DFT results

## trigonal Ba₂H₂S in #164
WC results
volume per atom: 25 Å³ per atom

## PtCu3 in R-3m
MACE-MPA-0 (machine-learned potential) results
volume per atom: 13 Å³ per atom